Calculated properties

According to hybrid DFT (HSE06), Br substituting for Cl (site 2 of 2) in KLaIn2Cl6 [R3] (1 in 18) has a calculated maximum gap around the Fermi energy of 4.256 eV and a calculated energy separation between the highest filled and lowest empty states of 4.256 eV.
According to RS-DDH, chalcopyrite AgGaS2 [I-42d] has a calculated maximum gap around the Fermi energy of 2.312 eV and a calculated energy separation between the highest filled and lowest empty states of 2.312 eV. Experimentally, AgGaS2 (I-42d) has a band gap of 2.73 eV (chalcopyrite, 300 K).